Crystal  Symmetry  Theory  Minimum distance from Hf to its nearest neighbors [Å]  Maximum first-shell bond length around hafnium [Å]
HfZrSi2  P21/c  GGA-PBEsol  2.701  2.886